Computed values

When NbTi₃ in Imm2 is calculated with PBE, the longest distance from Ti to its first shell of neighbours is 3.041 Å.